According to EAM (force field), a (110)-oriented surface of AuPdPt4 (P4/mmm) (7.9 Å film) has a surface energy γ of 1.90 J/m².

According to HSE06, a neutral Cu interstitial in Ga5As4Sb (I-4m2) (30-atom cell) has a computed largest spacing between adjacent energy levels near the Fermi level of 0.934 eV and a computed ε(lowest unoccupied) − ε(highest occupied) of 0.000 eV.

According to r²SCAN, the point defect Ga_As in AsFe2PSr (I4mm) (1 in 5) has a substitutional energy of 1.52 eV.

At the PET-MAD-S 1.6 (machine-learned potential) level, ordered Na0.5Li2.5TeF (I4/mmm) shows a bulk elastic modulus of 40 GPa.

At the r²SCAN level, ordered PtSe1.5Te0.5 (Pm) shows an average DOS within approximately ±0.4 eV of the Fermi level of 0.277 states/eV per atom.

At the MACE-MPA-0+D3(BJ) (machine-learned potential) level, the point defect As_S (6-fold site) in AgBi2FS3 (P21/m) (1 in 12) shows a substitutional energy of 1.24 eV.

According to r²SCAN, the point defect V_Hf^0 in Be2Hf (P6/mmm) (36-atom cell) has a mean outward relaxation of the nearest neighbours around the defect of 0.024 Å and a maximum host-atom displacement Δr_max of 0.115 Å.

According to LDA, the point defect Se_I (1-fold site) in C2I3N2Rb (Pmmn) (1 in 12) has a M_tot per cell of 1.001 Bohr magnetons and a maximum local spin moment of 0.298 Bohr magnetons.